First-principles data

## ScTiAg4 (P4/mmm)
PET-OMat-S (machine-learned potential) results
volume: 18 Å^3/atom

## Ge2Te (Cmcm)
rVV10 results
DOS near E$_F$ (about ±0.2 eV): 0.165 states/eV per atom

## orthorhombic cobalt nickel boride (CoNi$_7$B$_4$) (Amm2), uniaxial strain ε = +1% along [001]
SevenNet-0 (machine-learned potential) results
volume: 9 Å^3/atom

## triclinic C$_8$H$_{20}$Cu$_2$I$_2$N$_4$S$_4$ (P$\bar{1}$), 1 GPa
LDA results
remark: doubtful: the cell may not be fully relaxed
harmonic mean of the directional hole effective masses: 3.534 m_e

## Ir2Pd2CoNi3Si4 (Amm2)
PBEsol results
volume: 12 Å^3/atom

## trigonal intermetallic CoAg$_4$Cu$_3$ (P3m1)
r2SCAN results
DOS near E$_F$ (about ±0.2 eV): 0.382 states/eV per atom
spin polarisation near the Fermi level: -27.73 %
highest spin moment of any atom: 2.061 μ_B

## rhombohedral In$_2$PAs (R$\bar{3}$m)
GFN1-xTB (tight binding) results
Voigt–Reuss–Hill shear modulus: 16.65 GPa
Young's modulus (Voigt–Reuss–Hill average): 44.93 GPa
elastic stiffness constant C$_{11}$: 60.24 GPa
elastic stiffness constant C$_{12}$: 35.68 GPa
elastic stiffness constant C$_{13}$: 37.28 GPa
elastic stiffness constant C$_{33}$: 131.6 GPa

## monoclinic BaPAs (P2$_1$/m)
r2SCAN results
average of the 2 shortest interatomic distances from the P site: 2.309 angstrom